Simulation summary

HSE06 on r2SCAN+rVV10 geometries predicts that MgO in the rock-salt structure with Be occupying 1 of the 16 Mg sites in the cell (pseudomorphic (001) layer on VN, Cm symmetry) (remark: not checked against measurements) has a calculated Eg of 6.78 eV.
r2SCAN+rVV10 predicts that the reaction N-H* + Ru(EtCp)2 → N-Ru(EtCp)* + EtCpH (Ru(EtCp)2 = bis(ethylcyclopentadienyl)ruthenium) at a full inhibitor layer of butanal (bound by butanal → C4H8O*; 0.9 per nm²) on a-Si3N4 slab terminated by NH2 (4.3 nm⁻²) and NH (4.3 nm⁻²) (1.16 nm² of surface per supercell) (remark: one patch of a glass that a learned potential made; the slab has a lower form) has a transition-state H–C distance (reacting atoms) of 1.28 Å, a transition-state Ru–N distance (reacting atoms) of 2.13 Å, a transition-state N–H distance (reacting atoms) of 1.47 Å, a reacting ruthenium–carbon distance at the transition state, shortest of 5 of 2.16 Å and a longest reacting Ru–C bond distance in the transition-state structure, of 5 of 3.21 Å.